Simulation summary

compound & space group & method & remark & result \\
\hline
film of LaCuO$_3$(10$\bar{1}$4) (R$\bar{3}$c) on SrTiO$_3$(110) (Pm$\bar{3}$m) & - & r2SCAN+rVV10 & - & minimum interfacial distance 1.92 Å; interface dipole barrier 0.0685 eV \\
2D heterostructure CaI$_2$/InSe & - & r2SCAN+rVV10 with HSE06 band edges & - & barrier height for electrons going from InSe to CaI$_2$ 1.65 eV \\
HfN(100) (Fm$\bar{3}$m)/NbRuSb(100) (F$\bar{4}$3m) stack & - & r2SCAN+rVV10 with HSE06 band edges & this method failed a lab check: a barrier's change between two metals on one substrate & n-type Schottky barrier height 0.324 eV; p-type Schottky barrier height 0.670 eV \\
Re(0001) (P6$_3$/mmc)/Mg$_2$V$_2$O$_7$(001) (P$\bar{1}$) stack & - & r2SCAN+rVV10 with HSE06 band edges & this method failed a lab check: a barrier's change between two metals on one substrate & n-type Schottky barrier height 0.497 eV; p-type Schottky barrier height 3.73 eV \\
film of C(110) (Fd$\bar{3}$m) on CdSe(11$\bar{2}$0) (P6$_3$mc) & - & r2SCAN+rVV10 & - & minimum interfacial distance 2.01 Å \\
film of Ag(111) (Fm$\bar{3}$m) on Ca$_2$PI(0001) (R$\bar{3}$m) & - & r2SCAN+rVV10 & - & minimum interfacial distance 3.05 Å; interface dipole barrier 0.756 eV \\
2D heterostructure ZrS$_2$/HfNBr & - & r2SCAN+rVV10 with HSE06 band edges & this method failed a lab check: barrier for holes & barrier height for holes going from HfNBr to ZrS$_2$ 0.0174 eV \\
2D heterostructure LaOI/BiTeI & - & r2SCAN+rVV10 & - & interlayer binding energy per unit area 9.77 meV/Å²; vertical distance between the layers 3.80 Å; interfacial dipole step ΔV -0.0314 eV \\
Fm-3m Cu(110) on Pnma SrY2O4(101), fit 3 & - & r2SCAN+rVV10 with HSE06 band edges & this method failed a lab check: a barrier's change between two metals on one substrate & n-type Schottky barrier height 1.56 eV; p-type Schottky barrier height 3.74 eV \\
film of PtSi(101) (Pnma) on TiS$_2$(0001) (P$\bar{3}$m1) & - & r2SCAN+rVV10 & - & minimum interfacial distance 2.28 Å; interface dipole barrier -0.814 eV \\
interface of Si with Ge0.46875Si0.53125, strained to Ge0.46875Si0.53125 (001) & - & HSE06 with spin–orbit coupling & - & barrier height for electrons going from Si to Ge0.46875Si0.53125 0.410 eV; barrier height for holes going from Si to Ge0.46875Si0.53125 -0.250 eV; calculated band gap E$_g$ of Si 0.814 eV; calculated band gap E$_g$ of Ge0.46875Si0.53125 0.975 eV \\
Fm-3m Au(111) on Fd-3m Fe3O4(111) & - & r2SCAN+rVV10 & - & ideal work of separation (W$_{sep}$) 1.96 J/m^2; minimum interfacial distance 2.60 Å; ΔΦ (Au relative to Fe$_3$O$_4$) 1.53 eV \\
a-Mg$_2$Ta$_2$O$_7$/4H-SiC heterojunction & - & r²SCAN & a learned potential made the glass & insulator density 5.99 g/cm3; ε$_∞$ of the gate dielectric 3.49 \\
YCuS$_2$(100) (Pnma)/Bi$_2$OS$_2$(001) (P4/nmm) heterojunction & - & r2SCAN+rVV10 with HSE06 band edges & - & barrier height for holes going from YCuS$_2$ to Bi$_2$OS$_2$ -0.246 eV; barrier height for electrons going from Bi$_2$OS$_2$ to YCuS$_2$ 1.47 eV \\
Pt/GaAs(110) contact & - & r²SCAN & - & interface energy per unit area -0.862 J/m^2 \\
film of Sr$_3$BiN(110) (Pm$\bar{3}$m) on CuI(110) (F$\bar{4}$3m) & - & r2SCAN+rVV10 & - & ideal work of separation (W$_{sep}$) 0.615 J/m^2; minimum interfacial distance 2.54 Å; interface dipole barrier -2.07 eV \\
Au$_2$O$_3$(110) (Fdd2)/Si$_3$N$_4$(10$\bar{1}$0) (P6$_3$/m) heterojunction & - & r2SCAN+rVV10 with HSE06 band edges & - & barrier height for holes going from Au$_2$O$_3$ to Si$_3$N$_4$ -0.101 eV; barrier height for electrons going from Si$_3$N$_4$ to Au$_2$O$_3$ -3.39 eV \\
PtGe$_2$(110) (Pnnm)/AlInN$_2$(100) (Pmc2$_1$) [wurtzite (11-20)] stack & - & r2SCAN+rVV10 with HSE06 band edges & this method failed a lab check: a barrier's change between two metals on one substrate & n-type Schottky barrier height 0.348 eV; p-type Schottky barrier height 2.17 eV \\
film of Rb$_2$PtS$_2$(011) (Immm) on Ar(111) (Fm$\bar{3}$m), lattice match 2 & - & r2SCAN+rVV10 & - & ideal work of separation (W$_{sep}$) 0.151 J/m^2; minimum interfacial distance 3.62 Å; interface dipole barrier 0.104 eV \\
Y/ZnS(110) contact & - & r²SCAN & - & interface energy per unit area -4.98 J/m^2 \\
film of ZnCl$_2$(010) (Pna2$_1$) on InGaSb$_2$(100) (P$\bar{4}$m2) [zincblende (110)], lattice match 3 & - & r2SCAN+rVV10 & - & ideal work of separation (W$_{sep}$) 0.557 J/m^2; minimum interfacial distance 2.54 Å; interface dipole barrier 1.52 eV \\
PbZrO$_3$(100) (Pbam)/HoAuSn(110) (F$\bar{4}$3m) heterojunction & - & r2SCAN+rVV10 with HSE06 band edges & 4f levels left out & barrier height for holes going from PbZrO$_3$ to HoAuSn -2.11 eV; barrier height for electrons going from HoAuSn to PbZrO$_3$ 1.38 eV \\
film of Ru(0001) (P6$_3$/mmc) on PbO(100) (Pbcm) & - & r2SCAN+rVV10 & this method failed a lab check: work of separation & ideal work of separation (W$_{sep}$) 1.26 J/m^2 \\
Rh on Cd2SeTe(110) & - & r²SCAN & - & interface energy per unit area 0.916 J/m^2 \\
WSi$_2$/CdSe(000$\bar{1}$) contact & - & r²SCAN & - & interface energy per unit area 1.88 J/m^2 \\
ZnBe$_2$Se$_3$ & #9 & r²SCAN & - & formation enthalpy -0.90 eV/atom \\
Fm-3m NiSi2(110) on I-42d CdGeAs2(100) & - & r2SCAN+rVV10 with HSE06 band edges & this method failed a lab check: a barrier's change between two metals on one substrate & n-type Schottky barrier height 0.285 eV; p-type Schottky barrier height 0.169 eV \\
Au(110) (Fm$\bar{3}$m)/Sr$_2$SnS$_4$(010) (Ama2) stack & - & r2SCAN+rVV10 with HSE06 band edges & this method failed a lab check: a barrier's change between two metals on one substrate & n-type Schottky barrier height 2.11 eV; p-type Schottky barrier height 1.47 eV \\
P63/mmc ScTe(10-11) on Fm-3m Au(100) & - & r2SCAN+rVV10 & - & ideal work of separation (W$_{sep}$) 2.49 J/m^2; minimum interfacial distance 2.74 Å; ΔΦ (ScTe relative to Au) -1.53 eV \\
GeS(001) (Pnma)/BiVO$_4$(010) (C2/c) heterojunction & - & r2SCAN+rVV10 with HSE06 band edges & - & barrier height for holes going from GeS to BiVO$_4$ 2.39 eV; barrier height for electrons going from BiVO$_4$ to GeS 0.939 eV \\
2D heterostructure ZrSSe/HfSe$_2$ & - & r2SCAN+rVV10 with HSE06 band edges & this method failed a lab check: barrier for holes & barrier height for holes going from HfSe$_2$ to ZrSSe 0.433 eV \\
TiN(001) on WC-terminated W$_2$C(110) (ζ-Fe2N type) & - & r2SCAN+rVV10 & - & separation work 2.64 J/m^2; work of adhesion (lesser of the work of separation and twice the metal surface energy) 2.64 J/m^2; angle of contact 61.3 degrees; interface distance d$_{int}$ 1.99 Å \\